First-principles data

DFT-r2SCAN predicts that Sc4TiO4Se4 [C2/m, No. 12] has an electrons per atom (filled shells, Sc 3d) of 1.3, a band centre from the valence band top (filled shells, Sc 3d) of -3.90 eV, an electrons per atom (filled shells, Ti 3d) of 2.3, a band centre from the valence band top (filled shells, Ti 3d) of -3.51 eV, an electrons per atom (filled shells, O 2p) of 4.9 and a band centre from the valence band top (filled shells, O 2p) of -4.76 eV.